First-principles data

r2SCAN run on Cu1 Ir1 Mg4 in I422, No. 97, lead replacing magnesium, 1 of 32 replaced finished: N(E) within ~0.4 eV of EF = 0.291 states/eV per atom
r2SCAN+rVV10 run on BaHfP2 in C2/m finished: N(E) within ~0.4 eV of EF = 0.157 states/eV per atom